Calculated properties

When Co2ZrTi2Ge4 in #12 is calculated with mBEEF (remark: doubtful: it includes the strain energy of another functional's geometry), the E_mix (ref. Co2Ti3Ge4 and Co2Zr3Ge4, both C2/m) is -26.22 meV atom⁻¹.